Calculated properties

pair of neutral Be and Mo atoms in vacuum, lowest-energy electronic state found | scalar-relativistic r²SCAN | highest occupied one-electron energy level at an internuclear separation of 1.4 Å -5.17 eV | highest occupied one-electron energy level at an internuclear separation of 1.5 Å -5.20 eV | highest occupied one-electron energy level at an internuclear separation of 1.6 Å -4.61 eV | highest occupied one-electron energy level at an internuclear separation of 1.8 Å -3.91 eV | highest occupied one-electron energy level at an internuclear separation of 2 Å -4.11 eV | highest occupied one-electron energy level at an internuclear separation of 2.2 Å -4.24 eV
niobium (space group Im-3m, no. 229), freestanding 1.34-nm-diameter nanowire oriented along the [110] direction, 36 atoms per unit cell, T = 300 K, transport along the wire axis | r²SCAN (remark: not checked against measurements; magnetic here, unlike the bulk, perhaps spuriously; functionals differ widely on its moments; the k-mesh may miscount a channel) | ballistic Landauer conductance at μ − EF = -0.2 eV 11.4 G₀ | ballistic Landauer conductance at μ − EF = -0.1 eV 11.1 G₀ | ballistic Landauer conductance at μ − EF = +0.1 eV 10.6 G₀ | ballistic Landauer conductance at μ − EF = +0.2 eV 10.7 G₀
quartz (silica) (space group P3_221, no. 154), Hg substituting for Si (Hg_{Si}), overall spin moment 1 μB when the defect charge is -1, 0 μB when it is -2, metastable arrangement when it is -1 | HISS | ΔQ in the one-dimensional configuration coordinate diagram (-1/-2) 5.65 amu^½ Å | max. atomic displacement, -1/-2 0.66 Å
step in which adsorbed CNC(CH3)NCHO and adsorbed O react to give adsorbed CNC(CH3)NCO and adsorbed OH on Ir(111) | optB88-vdW//rev-vdW-DF2 (remark: not checked against measurements) | reaction energy with each species adsorbed separately 0.06 eV
Cu (space group Fm-3m), dissolved Ir | r²SCAN (remark: this method missed its lab check on differences between solutes) | equilibrium vacancy-mechanism diffusion activation energy Q, measured from its lowest-energy site 2.65 eV
amorphous InGaZnO4 of low density (5.53 g/cm³), In atom (bonded to 5 O and 1 H; to 6 O without the defect; 2.00 Å from the defect) at interstitial H (charge -1; as H on metal; nearest metals In at 2.0 Å, In at 2.0 Å, Zn at 2.4 Å, Zn at 2.9 Å and In at 3.1 Å) | r²SCAN (remark: such values missed their lab check, which had only other elements; a learned potential made the glass; usually not the lowest form at this charge) | ¹¹⁵In quadrupolar coupling constant C_Q -199 MHz | quadrupole asymmetry parameter η 0.46
amorphous In-Ga oxide (In:Ga = 3:1), 108 O atoms, defect-free, quenched sample 3 | LAK on r²SCAN geometries (remark: such values missed their lab check; a learned potential made the glass) | mean absolute ¹⁷O quadrupolar coupling constant C_Q over all sites 3.27 MHz | mean absolute ¹⁷O quadrupolar coupling constant C_Q over the 52 sites coordinated by 3 metal atoms 4.28 MHz | mean absolute ¹⁷O quadrupolar coupling constant C_Q over the 56 sites coordinated by 4 metal atoms 2.33 MHz
elementary step MoF6* → MoF5* + F* on Zn-covered Mo(110) with 14.3 preadsorbed Zn atoms per nm², surface cell area 1.12 nm² | optB88-vdW//rev-vdW-DF2 (remark: the same calculation in rev-vdW-DF2 missed its lab check on clean surfaces' barriers; DFT didn't follow the whole path) | barrier height from the adsorbed reactant to the transition state 0.80 eV | Ea,app (from the gas-phase reactant) -1.02 eV
a 5-layer stack of InSe in AbbA BccB AbbA BccB AbbA stacking, sites lettered from the bottom, anions in capitals | HSE06-D3(BJ) on r²SCAN+rVV10 geometries (remark: not checked against measurements) | dipole potential step (upper vacuum relative to lower vacuum) 0.0 mV | 2D polarization Pz (+z upward, normal to the layers) 0.000 pC/m
Cl overlayer of adatoms on Al-terminated Al3Ta(110), surface cell area 1.4 nm² | optB88-vdW//rev-vdW-DF2 (remark: not checked against measurements; the surface itself rearranges; may be far too high, as forms that rebuild the surface were set aside) | ΔEf per adsorbate at 12.9 nm^-2 vs. Cl2(g), mean -1.79 eV
association equilibrium [MoO4]²⁻ + C4H6O6 ⇄ [MoO2(C4H3O6)(OH)(H2O)]²⁻ in aqueous medium, ligand, in any protonation state: L-tartrate | ωB97M-V/SMD//B3LYP-D4 with 12 explicit outer waters plus a DLPNO-CCSD(T) correction found without them (remark: not checked against measurements, and ωB97M-V/SMD's mean absolute error on binding constants is 1.8 log units) | logarithm of the equilibrium constant (log_10 K) at 25 °C 7.8
amorphous 4:2:3 indium-gallium-zinc oxide, Zn atom (neighbours O at 1.87, 1.93 and 1.96 Å; nearest metal Zn at 2.85 Å; 2.19 Å from the defect) at an O vacancy (charge +1; the missing O was bonded to 1 In, 1 Ga and 2 Zn; nearest metals Ga at 1.9 Å, Zn at 2.2 Å, Zn at 2.2 Å, In at 2.9 Å and Ga at 3.2 Å) | HSE06 on r²SCAN geometries (remark: not checked against measurements; a learned potential made the glass; the isotropic part lacks core polarization; this form is never the stable one in HSE06) | Fermi contact term a_iso for ⁶⁷Zn 18.0 MHz | ⁶⁷Zn HFC tensor principal value of least magnitude 12.0 MHz | zinc-67 principal hyperfine parameter A of intermediate magnitude 15.3 MHz | largest-magnitude principal value of the ⁶⁷Zn hyperfine tensor 26.7 MHz
Heusler AlScPd2 (space group Fm-3m, no. 225), relaxed using the r2SCAN functional | r²SCAN + Boltzmann transport with a constant mean free path (remark: this method missed its lab check; the lattice has imaginary phonons at 295 K in one or more functionals) | apparent carrier concentration from the magnitude of the mean Hall coefficient at 295 K 4.58 ×10²² cm⁻³ | 295 K Hall mobility per nm of MFP 1.42 cm2/V·s
a-HfO2 with an OH site density of 6.7 sites/nm², reaction O-[C3H9Si]* + HfI4 → O-HfI3* + [C3H9Si]I at a full inhibitor layer of (dimethylamino)trimethylsilane (bound by SiMe3(NMe2) + H* → SiC3H9* + C2H7N; 2.5 per nm²), less one molecule per cell,, A = 1.19 nm², P = 10 Pa | transition-state theory on optB88-vdW//r²SCAN+rVV10 (remark: not checked against measurements; one patch of a glass that a learned potential made; with estimated vibrations) | common logarithm of the forward reaction rate coefficient (per second, from the adsorbed state) at 250 °C 0.4
Si0.5Ge0.5(001)-(2×1) at the Si in-plane lattice parameter (ε = −2.0%), otherwise clean, reaction SiH2* → SiH* + H* (decomposition of an adsorbed fragment; the group's H moves to a surface Ge atom that is bonded to its site) bridging neighbouring atoms of two dimers in one row (Si and Si), 2.36 nm² surface cell | r²SCAN+rVV10 (remark: not checked against measurements; one random arrangement of the alloy; the reference surface relaxed to a lower form) | energy change of the reaction 0.50 eV | energy of reaction to the product, lowest-energy site found -0.11 eV
gas-phase reaction GaCl2(NiPr2) → GaCl2(NHiPr) + propene | transition-state theory on ωB97M-V//PBE0-D3(BJ) (remark: not checked against measurements) | log10 of the HPL rate constant k∞ in s⁻¹ at 200 °C -19.2 | log10 of the HPL rate constant k∞ in s⁻¹ at 300 °C -13.4 | log10 of the HPL rate constant k∞ in s⁻¹ at 400 °C -9.4
Σ3 [1-10] asymmetric tilt CSL boundary joining the (77-5) and (-1 -1 11) planes in diamond-cubic silicon | HSE (remark: not checked against measurements; a lower structure may exist; may not be converged; may depend on the cell's size) | W_sep (work of separation) 2.46 J/m^2
beta-silicon nitride (space group P6_3/m, no. 176), C substituting for Si neighboring C substituting for Si (C_{Si}–C_{Si}), charge -1, spin 1/2, about C1 symmetry, nucleus: Si with 4 N at 1.63 to 1.80 Å, 2.98 Å from the atom with the most spin | HSE (remark: this charge is never the stable one; the isotropic part lacks core polarization) | ²⁹Si principal hyperfine coupling constant (smallest in magnitude) -43.6 MHz | ²⁹Si hyperfine parameter A2 (principal values ordered by magnitude) -43.6 MHz | largest-magnitude principal value of the ²⁹Si hyperfine tensor -51.6 MHz
α-germanium telluride, Hf substituting for Ge (Hf_{Ge}), Δμi = 0 for all elements, relative to the elemental phases | HSE (remark: a hybrid suits this metal reservoir poorly; not checked against measurements) | formation energy for EF in the middle of the band gap -1.03 eV | lowest-formation-energy charge state at midgap 2 e | E_f(q = +2, EF = E_VBM) -1.76 eV
gaseous ZrCl4(NHMe2)⁻, doublet, anion of: tetrachloro(dimethylamine)zirconium | ωB97X-D3(BJ) | distance between the central Zr atom and a coordinating Cl atom 2.466 Å | d(Zr–N) 2.451 Å | smallest ∠(Cl–Zr–Cl) 94 ° | θ_max(Cl–Zr–Cl) 129 ° | Cl-Zr-N bond angle (min.) 80 ° | ∠(Cl–Zr–N)_max 175 °
the gas-phase dissociation InH2(OSiMe3)⁻ → InH(OSiMe3) + H⁻ | ωB97M-V//ωB97X-D3(BJ) (remark: not checked against measurements) | dissociation energy at 0 K 3.08 eV
a-Ga2O3, Ga atom (bonded to 4 O; 3.16 Å from the defect) at an O vacancy holding one H (charge -1; as H on metal; the missing O was bonded to 3 Ga; nearest metals Ga at 1.7 Å, Ga at 1.9 Å, Ga at 2.3 Å, Ga at 3.4 Å and Ga at 3.6 Å) | r²SCAN (remark: not checked against measurements; a learned potential made the glass; metals trap two of the electrons, and in HSE06 such forms are almost never as stable as charge +1; without the cell's charged background, about 0.2 eV higher per unit of positive charge; with the core hole its sign may differ) | initial-state chemical shift of the Ga 1s binding energy from its mean in the defect-free film -0.06 eV | initial-state Ga 1s core-level binding energy shift relative to the same atom in the defect-free structure 0.04 eV
B19 IrMo (space group Pmma, no. 51) | GGA-PBEsol (remark: not checked against measurements) | electron-phonon interaction constant lambda 0.466 | electron–phonon transport coupling parameter λtr for current along a 0.469 | b-axis transport EPC constant 0.498 | transport EPC constant λtr (c axis) 0.403 | logarithmically averaged phonon energy ħω_log 20.9 meV
non-crystalline Ga-Zn oxide of metal composition Ga:Zn = 2:1, O atom (neighbours Ga at 1.85 Å (which has 5 O), Ga at 1.90 Å (4 O), Ga at 1.93 Å (3 O); 3.27 Å from the defect) at an O vacancy (charge +1; the missing O was bonded to 3 Ga; nearest metals Ga at 1.7 Å, Ga at 2.4 Å, Zn at 3.3 Å, Zn at 3.4 Å and Ga at 3.5 Å) | r²SCAN (remark: not checked against measurements; a learned potential made the glass; this form is never the stable one in HSE06) | one-third of the trace of the ¹⁷O hyperfine tensor -63.9 MHz | smallest-magnitude principal value of the ¹⁷O hyperfine tensor -53.2 MHz | intermediate-magnitude principal value of the ¹⁷O hyperfine tensor -53.3 MHz | largest-magnitude principal value of the ¹⁷O hyperfine tensor -85.2 MHz
the reactant complex of the gas-phase ligand exchange Pt(MeCp)(CH3)3 + AlH(CH3)2 → PtH(MeCp)(CH3)2 + Al(CH3)3, singlet | PW6B95-D3(BJ)//ωB97X-D3(BJ) (remark: not checked against measurements) | enthalpy at 298 K with respect to the infinitely separated reactants -67.3 kJ/mol
hydroxylated monoclinic ZrO2(-111), with 4.5 bridging OH per nm², band of the bend of OH bonded to two Zr (the lower in wavenumber of 2 such; 2 modes per cell) at the reacting site before the step O-H* + HfCl4 → O-HfCl3* + HCl, 1.3 nm² cell | r²SCAN+rVV10 (remark: such values missed their lab check in r2SCAN+rVV10) | intensity-weighted mean harmonic frequency 709 1/cm | ν̃_harm with H replaced by ²H 525 1/cm
aqueous cleavage of the Si-H bond of Si(OH)-H on an edge of a ten-atom cage cut from silicon and capped with H, as on a (100) face (a cluster model of silicon) by F⁻, plus 3 explicit H2O, etchant conc. 1 M, proceeding associatively | ωB97M-V/SMD//B3LYP-D4 (remark: this method missed its lab check; no saddle was found, so a constrained structure stands in for it) | free energy of the Si–F bond-forming transition state TS1 relative to the isolated reactants at 25 °C 46.8 kJ/mol
the reaction CH3CHCH2* → CH2CHCH2* + H* on Rh(111) precovered with 4.0 CH3C per nm², 1.01 nm² cell | harmonic transition-state theory on r²SCAN+rVV10//rev-vdW-DF2 (remark: the same calculation in rev-vdW-DF2 missed its lab check on clean surfaces' barriers; any barrier to entering the layer is left out; the slab's lower magnetic state isn't used) | log10 of the reactive sticking probability at 300 °C, assuming no blocking by the layer 0.0
TiN(001)/a-ZrO2/TiN(001) (+5.2 O/nm²), O atom (bonded to 3 Zr at 2.08 to 2.22 Å; 4.0 Å into the amorphous ZrO2 from the electrode's outer plane) in a stack | LAK ΔSCF on r²SCAN geometries (remark: atoms' shifts narrowly missed their lab check; one small model of the interface; the shift's zero is unsure by a few tenths of an eV) | core-level shift (CLS) of O 1s from its mean binding energy in amorphous ZrO2 between 3 and 5.5 Å from the metal -0.29 eV
gaseous MoO(NH2)⁻, triplet, anion of: amidooxomolybdenum | ωB97X-D3(BJ) | d(Mo–O) 1.699 Å | d(Mo–N) 1.987 Å | angle N-Mo-O 136 °
clean W(110), 2,2,6,6-tetramethyl-3,5-heptanedione (enol) adsorbed, 1.48 nm² supercell | transition-state theory on optB88-vdW//r²SCAN+rVV10 (remark: not checked against measurements) | activation energy of non-dissociative desorption at 250 °C (Arrhenius) 2.71 eV | log10(k_des/s⁻¹) for molecular desorption at 150 °C -11.6 | log10(k_des/s⁻¹) for molecular desorption at 250 °C -5.4 | log10(k_des/s⁻¹) for molecular desorption at 350 °C -1.3 | log10(k_des/s⁻¹) for molecular desorption at 450 °C 1.7
V_O defect in the interface region of a-Al2O3 on a-InGaZn4O7, 2.6 Å into the amorphous InGaZn4O7 from interface 2, total charge 0, reaction: the O vacancy + H2 → 2 H on its cations | HSE (remark: one path at one site in one model; the start differs between HSE06 and r2SCAN; not checked against measurements) | energy barrier from the initial state to the transition state 1.12 eV | reaction energy -0.20 eV